Computed values

Task: estimate the PW6B95-D3(BJ)//ωB97X-D3(BJ) result for the gas-phase protolysis ScCp2Cl + HBr → ScCp2Br + HCl (remark: the same calculation in ωB97M-V missed its lab check on transition metals' reaction enthalpies).
Answer: ΔrH(298 K) -6.7 kJ mol⁻¹

Q: What does r2SCAN-D4//ωB97X-D3(BJ) give for the gas-phase insertion MoH2(EtCp)2 + SiH2 → MoH(EtCp)2(SiH3) (remark: the same calculation in ωB97M-V missed its lab check on transition metals' reaction enthalpies)?
A: The ΔrH(298 K) is -283.6 kJ mol⁻¹.

Q: What does PW6B95-D3(BJ)//ωB97X-D3(BJ) give for the gas-phase abstraction reaction of RhF6 with GeH3 to give RhF5 and GeH3F (remark: the same calculation in ωB97M-V missed its lab check on transition metals' reaction enthalpies)?
A: The ΔrH(298 K) is -356.3 kJ mol⁻¹.

Task: estimate the CCSD(T)//ωB97X-D3(BJ) result for the gas-phase reaction AlH(CH3)(NH2) + NH3 → AlH(NH2)2 + CH4.
Answer: ΔrH(298 K) -92.2 kJ mol⁻¹

Task: estimate the PW6B95-D3(BJ)//ωB97X-D3(BJ) result for gas-phase ligand exchange between GaF3 and GeH4 to form GaHF2 and GeH3F (remark: not checked against measurements).
Answer: ΔrH(298 K) -3.1 kJ mol⁻¹

Q: What does ωB97M-V//ωB97X-D3(BJ) (ωB97X-V for some structures) give for the gas-phase reaction MoO2(acac)2 + C6H5OH → MoO(OC6H5)(acac)2(OH) (second reactant: a molecular model of a phenolic hydroxyl; surface modeled: an oxidised carbon mask, or a resist; acac: acetylacetonate) (remark: not checked against measurements)?
A: The ΔrH(298 K) is 22.4 kJ mol⁻¹, the Gibbs free energy of reaction at 100 °C and 1 bar is 94.5 kJ mol⁻¹, the Gibbs free energy of reaction at 200 °C and 1 bar is 114.5 kJ mol⁻¹, the Gibbs free energy of reaction at 300 °C and 1 bar is 134.3 kJ mol⁻¹ and the Gibbs free energy of reaction at 400 °C and 1 bar is 154.0 kJ mol⁻¹.

Task: estimate the PBE0-D3(BJ)//ωB97X-D3(BJ) result for the gas-phase reaction WF3I3 + HI → WF2I4 + HF (remark: the same calculation in ωB97M-V missed its lab check on transition metals' reaction enthalpies).
Answer: ΔrH(298 K) 19.7 kJ mol⁻¹

Task: estimate the r2SCAN-D4//ωB97X-D3(BJ) result for the gas-phase ligand exchange Ni(acac)2 + AlH(CH3)2 → NiH(acac) + Al(acac)(CH3)2 (acac: acetylacetonate) (remark: not checked against measurements; a ground state's spin is unsure).
Answer: ΔrH(298 K) -90.0 kJ mol⁻¹

Task: estimate the ωB97M-V//ωB97X-D3(BJ) result for the gas-phase ligand exchange RuH2(O)F2 + AlH3 → RuH3(O)F + AlH2F (remark: not checked against measurements; a species has a lower, rearranged form).
Answer: ΔrH(298 K) -221.2 kJ mol⁻¹, Gibbs free energy of reaction at 100 °C and 1 bar -226.3 kJ mol⁻¹, Gibbs free energy of reaction at 200 °C and 1 bar -227.5 kJ mol⁻¹, Gibbs free energy of reaction at 300 °C and 1 bar -228.7 kJ mol⁻¹ and Gibbs free energy of reaction at 400 °C and 1 bar -229.8 kJ mol⁻¹

Q: What does PW6B95-D3(BJ)//ωB97X-D3(BJ) give for the gas-phase abstraction Co(tmeda)Cl2 + O → Co(CH3N(CH2)CH2CH2N(CH3)CH3)Cl2 + OH (tmeda: tetramethylethylenediamine) (remark: the same calculation in ωB97M-V missed its lab check on transition metals' reaction enthalpies; spin-contaminated)?
A: The ΔrH(298 K) is -77.1 kJ mol⁻¹.

Q: What does PW6B95-D3(BJ)//ωB97X-D3(BJ) give for the gas-phase reaction HfCpCl3 + Si(NH2)(OSiH3)3 → Hf(NHSi(OSiH3)3)CpCl2 + HCl (second reactant: a molecular model of an amino group on oxide; surface modeled: silicon oxynitride) (remark: not checked against measurements; the new group bends back onto the metal, which a surface may not allow)?
A: The ΔrH(298 K) is 38.5 kJ mol⁻¹.

Task: estimate the r2SCAN-D4//ωB97X-D3(BJ) result for gas-phase ligand exchange between B(CH2CH3)2(CH3) and Zn(C2H5)2 to form B(CH2CH3)3 and Zn(C2H5)(CH3) (remark: not checked against measurements).
Answer: ΔrH(298 K) -10.9 kJ mol⁻¹

Task: estimate the CCSD(T)//ωB97X-D3(BJ) result for the gas-phase ligand exchange InF3 + Si(CH3)3(N(CH3)2) → In(N(CH3)2)F2 + SiF(CH3)3 (remark: not checked against measurements).
Answer: ΔrH(298 K) -76.1 kJ mol⁻¹

Q: What does CCSD(T)//ωB97X-D3(BJ) give for the gas-phase reaction Al(OH)2F + H2O → Al(OH)3 + HF?
A: The ΔrH(298 K) is 45.3 kJ mol⁻¹.

Task: estimate the PBE0-D3(BJ)//ωB97X-D3(BJ) result for the gas-phase ligand exchange Rh(CH2CHCH2)3 + GeH4 → RhH(CH2CHCH2)2 + GeH3CH2CHCH2 (remark: not checked against measurements).
Answer: ΔrH(298 K) 34.0 kJ mol⁻¹

Q: What does PBE0-D3(BJ)//ωB97X-D3(BJ) give for the gas-phase protolysis Al(CH3)(OH)2 + H2O → Al(OH)3 + CH4?
A: The ΔrH(298 K) is -124.4 kJ mol⁻¹.

Q: What does PBE0-D3(BJ)//ωB97X-D3(BJ) give for the gas-phase reaction SiH2I2 + (CH3)3CNH2 → SiH2INHC(CH3)3 + HI?
A: The ΔrH(298 K) is 13.6 kJ mol⁻¹.

Task: estimate the CCSD(T)//ωB97X-D3(BJ) result for the gas-phase abstraction Si(CH3)3(N(CH3)2) + O → Si(CH3)3(N(CH2)(CH3)) + OH.
Answer: ΔrH(298 K) -45.1 kJ mol⁻¹

Task: estimate the r2SCAN-D4//ωB97X-D3(BJ) result for gas-phase ligand exchange between IrCl(CO)3 and SiH2Cl2 to form IrH(CO)3 and SiHCl3 (remark: not checked against measurements).
Answer: ΔrH(298 K) -27.4 kJ mol⁻¹

Task: estimate the r2SCAN-D4//ωB97X-D3(BJ) result for the gas-phase silylation Ti(N(CH3)2)2Cl2 + Si2H6 → Ti(N(CH3)2)(SiH3)Cl2 + SiH3N(CH3)2 (remark: not checked against measurements).
Answer: ΔrH(298 K) 79.3 kJ mol⁻¹

Task: estimate the CCSD(T)//ωB97X-D3(BJ) result for gas-phase ligand exchange between WO2Cl2 and AlH(CH3)2 to form WH(O)2Cl and Al(CH3)2Cl (remark: not checked against measurements).
Answer: ΔrH(298 K) -46.1 kJ mol⁻¹

Task: estimate the ωB97M-V//ωB97X-D3(BJ) result for the gas-phase ligand exchange Rh(Me-amd)(CO)2 + Si2H6 → RhH(CO)2 + CH3NC(CH3)N(CH3)SiH2SiH3 (Me-amd: N,N'-dimethylacetamidinate) (remark: not checked against measurements).
Answer: ΔrH(298 K) 68.1 kJ mol⁻¹, Gibbs free energy of reaction at 100 °C and 1 bar 56.2 kJ mol⁻¹, Gibbs free energy of reaction at 200 °C and 1 bar 52.9 kJ mol⁻¹, Gibbs free energy of reaction at 300 °C and 1 bar 49.4 kJ mol⁻¹ and Gibbs free energy of reaction at 400 °C and 1 bar 46.0 kJ mol⁻¹

Task: estimate the r2SCAN-D4//ωB97X-D3(BJ) result for gas-phase ligand exchange between WO2(C2H5)Cl and Zn(C2H5)2 to form WO2(C2H5)2 and Zn(C2H5)Cl (remark: not checked against measurements).
Answer: ΔrH(298 K) -23.8 kJ mol⁻¹

Q: What does r2SCAN-D4//ωB97X-D3(BJ) give for the gas-phase reaction MoO2(acac)2 + HI ⟶ MoO(acac)2(OH)I, an addition (acac: acetylacetonate) (remark: not checked against measurements)?
A: The ΔrH(298 K) is 26.4 kJ mol⁻¹.